First-principles data

Q: What does r2SCAN give for 193Ir Mössbauer spectroscopy of Sc₃Ir (space group Cmcm, no. 63)?
A: The quadrupole splitting (Ir) is 3.21 mm/s, the field gradient Vzz (Ir) is 20.8 ×10²¹ V/m² and the field gradient's asymmetry (Ir) is 0.06.

Q: What does r²SCAN + spin-orbit coupling give for YHfCo₁₀ (space group Pmmm, no. 47)?
A: The orbital moments (spins along a, Y) is -0.018 μB, the orbital moments (spins along a, Hf) is -0.039 μB, the orbital moments (spins along c, Y) is -0.015 μB and the orbital moments (spins along c, Hf) is -0.045 μB.

Task: estimate the r2SCAN result for Ti₂PtZn₂ (space group I4/mmm, no. 139).
Answer: field gradient Vzz (Pt) -12.8 ×10²¹ V/m² and field gradient's asymmetry (Pt) 0.00

Q: What does r²SCAN+rVV10 shifted to the HSE06 gap give for Rb₂CuPuBr₆ (space group C2/m, no. 12)?
A: The onset of direct absorption at 1 per μm is 3.13 eV, the theoretical onset above band gap is 0.07 eV, the onset of direct absorption at 10 per μm is 5.10 eV, the direct absorption at 589 nm is 0.00 per μm and the efficiency of an ideal solar cell 0.5 μm thick by direct absorption is 2.2 %.

Task: estimate the r2SCAN result for 193Ir Mössbauer spectroscopy of Sc₅IrZn₄ (space group P4/mmm, no. 123).
Answer: quadrupole splitting (Ir) -1.15 mm/s, field gradient Vzz (Ir) -7.48 ×10²¹ V/m² and field gradient's asymmetry (Ir) 0.00

Task: estimate the r²SCAN+rVV10 with HSE06 band edges result for F-43m GaAs(111)B on F-43m AlAs(111)A, fit 3 (remark: not checked against measurements).
Answer: conduction offset (film less substrate) -0.05 eV
Experiment gives the interface of GaAs with AlAs a conduction band offset of 0.29 eV (AlAs's edge is the higher, 300 K).

Q: What does r2SCAN give for the 193Ir Mössbauer spectrum of Y8IrZn2 (space group C2/m)?
A: The quadrupole splitting (Ir) is -1.40 mm/s, the field gradient Vzz (Ir) is -8.63 ×10²¹ V/m² and the field gradient's asymmetry (Ir) is 0.59.

Task: estimate the r2SCAN result for ScIrCuSi₂ (space group I-4m2, no. 119).
Answer: quadrupole coupling size (Ir) 206 MHz and highest NQR line (Ir) 103 MHz

Q: What does r²SCAN + spin-orbit coupling give for Fe₃Al₂Si (space group P6₃/mmc, no. 194)?
A: The orbital moments (spins along c, Fe) is 0.051 μB and the orbital moments (spins along a, Fe) is 0.043 μB.

Q: What does r2SCAN give for CuVO₃ (space group Im-3, no. 204)?
A: The mean spins by Hirshfeld partitioning (V) is 0.64 μB.

Q: What does HSE06 give for a F atom occupying an O lattice site neighboring a N atom occupying an O lattice site in alpha-quartz silica (space group P3₂21, no. 154)?
A: The net spin moment (charge -2) is 0 μB.

Q: What does r2SCAN give for ZrWCr (space group Imma, no. 74) (remark: The state that began with all its spins parallel has lost its moments, and lies 49 meV per spin above this order in r2SCAN, which is far less than parallel spins do in the model. So its spins don't follow the model, and none of these values can be relied on)?
A: The Neel temperature is 383 K.